DFT results

ordered K$_{0.5}$Li$_{0.5}$BO$_2$ (space group I-4) was studied in SOGGA, where its relative permittivity ε$_r$ (electronic contribution, averaged over directions) equals 3.067, its isotropically averaged refractive index n(λ → ∞) equals 1.751 and its refractive index difference n$_e$ − n$_o$ equals -0.011.

VMoSi$_4$C$_6$ (space group P3m1) was studied in r2SCAN, where its atomic volume equals 11.0 Å3/atom.

Eu2FeH6 (space group Fm-3m) (+1% biaxial strain in the (001) plane) was studied in r2SCAN, where its total magnetic moment per atom equals 1.56 μB per atom.

Within HSE06, alpha-PbO2-type GeO$_2$ (space group Pbcn) (-0.75% biaxial strain parallel to (001)) is found to have a calculated smallest direct gap of 4.137 eV. As measured, unstrained GeO2 (rutile, P42/mnm) has a band gap of 4.6 eV.